[DFT-HSE06] A-lanthanum sesquioxide, (V_La–V_O) defect complex, charge -2, spin 1/2, on the O site with 4 La at a mean 2.39 Å, about Cs symmetry, nucleus: La with 7 O at 2.35 to 2.71 Å, 3.95 Å from the atom with the most spin, mean of 2 alike (remark: the isotropic part lacks core polarization): lanthanum-139 principal hyperfine constant closest to zero = 12.0 MHz, principal ¹³⁹La hyperfine coupling of second-largest magnitude = 12.1 MHz, principal ¹³⁹La hyperfine coupling of largest magnitude = 13.0 MHz